| Formula | Space group | Case | Functional | Remark | H–Si bond-stretching force constant (closest Si atom among the neighbours of H and of its original site) [eV/Å²] | Longitudinal force constant between H and the 2nd nearest of the Si atoms neighboring it or its starting site [eV/Å²] | H–C bond-stretching force constant k (2 closest C among the neighbours of H and of its original site) [eV/Å²] | Stretching constant k(H–Si) for the 3rd–4th nearest Si among atoms neighboring H or its starting site [eV/Å²] |
|---|---|---|---|---|---|---|---|---|
| 4H-SiC | P6$_{3}$mc | $\mathrm{H_{C}}$, polytype 4H, site C(k), defect charge +1, H off-site after relaxation | DFT-PBEsol | from a small supercell, whose images affect the defect strongly; rough, as an atom is too loosely held to be harmonic | 5.1 | 0.5 | 2.3 | 0.7 |